DFT results

Mn9TiO20 in C2/m by r2SCAN+U -> other spins edge below the valence band top 0.19 eV, other spins edge above the conduction band bottom 0.11 eV
GdMo4C4 in I4/m by r2SCAN -> states at the Fermi level per eV per atom of its element (Gd 5d) 0.31, states at the Fermi level per eV per atom of its element (Gd 4f) 0.071, states at the Fermi level per eV per atom of its element (Mo 4d) 0.85, states at the Fermi level per eV per atom of its element (C 2p) 0.14
zinc aluminum sulfide (ZnAl₄S₇) in Pmn2₁ by r2SCAN+rVV10 -> field gradient Vzz (Zn) 14.2 ×10²¹ V/m², field gradient's asymmetry (Zn) 0.05, quadrupole coupling size (Zn) 41.9 MHz, highest NQR line (Zn) 12.6 MHz
CaZrIr4 in F-43m by r2SCAN -> states at the Fermi level 0.43 per eV per atom
magnesium aluminum telluride (Mg₂Al₂Te₅) in P3̄m1 by r2SCAN+rVV10 -> nearest neighbours (Al–Te) 2.52 Å, nearest neighbours (Mg–Te) 2.87 Å
EuPb in P4/mmm by r2SCAN -> shear modulus 24.1 GPa, Young's modulus 59.9 GPa, Poisson ratio 0.24, density 9.54 g/cm³, hydrostatic bulk modulus 38.6 GPa, universal anisotropy index 0.16
Zr2Pd2InBi in I-42d by r2SCAN -> electron density of states mass 1.3 m_e, effective density of conduction states at 300 K 3.8e+19 per cm³, distance to the next conduction band 0.00 eV, hole mass 0.92 m_e, hole density of states mass 2.6 m_e, effective density of valence states at 300 K 1.1e+20 per cm³
Cr4Mn2Ga3C3 in C2/c by r2SCAN -> electrons per atom (filled shells, Cr 3d) 5.1, band centre from the Fermi level (filled shells, Cr 3d) -2.48 eV, electrons per atom (filled shells, Mn 3d) 5.6, band centre from the Fermi level (filled shells, Mn 3d) -2.83 eV, electrons per atom (filled shells, Ga 4s) 1.1, band centre from the Fermi level (filled shells, Ga 4s) -6.72 eV
yttrium iridium silicide (Y₃Ir₃Si) in C2/m by r2SCAN -> plasma frequency 2.72 eV, rms Fermi velocity 3.60 ×10⁵ m/s, resistivity times mean free path 25.0 ×10⁻¹⁶ Ω m², lowest plasma frequency 1.78 eV, highest plasma frequency 3.23 eV, resistivity times mean free path along best axis 18.2 ×10⁻¹⁶ Ω m²
Mg-Hf-Ru compound MgHf₄Ru₅ in P4/mmm by r2SCAN -> plasma frequency 4.82 eV, rms Fermi velocity 6.11 ×10⁵ m/s, resistivity times mean free path 13.9 ×10⁻¹⁶ Ω m², lowest plasma frequency 4.81 eV, highest plasma frequency 4.83 eV, resistivity times mean free path along best axis 12.7 ×10⁻¹⁶ Ω m²
Cs4TcSiS6 in P1 by r2SCAN+rVV10 -> mean electron effective mass 10.00 electron masses
Nd4Zr3O12 in P-1 by r2SCAN shifted to the HSE06 gap -> refractive index at 589 nm (at 39° from c) 2.02, refractive index at 589 nm (at 36° from a) 2.05, refractive index at 589 nm (at 28° from b) 2.06
scandium palladium silicide (ScPd₂Si₂) in P4/nmm by r2SCAN -> states at the Fermi level per eV per atom of its element (Sc 3d) 0.86, states at the Fermi level per eV per atom of its element (Pd 4d) 0.34, states at the Fermi level per eV per atom of its element (Si 3p) 0.39
silver copper palladium oxide (Ag₃CuPd₃O₈) in C2/m by r2SCAN+U -> largest spin moment within a sphere 0.69 μB
sodium yttrium cadmium oxide (NaYCd₂O₄) in I4/mmm by r2SCAN -> energy above hull 18 meV/atom, cohesive energy 4.47 eV/atom, density 6.37 g/cm³
europium bismuth oxide (Eu₄Bi₂O) in I4/mmm by r2SCAN+rVV10 -> reflectance (450 nm) 36 %, reflectance (550 nm) 32 %, reflectance (633 nm) 30 %, reflectance (650 nm) 30 %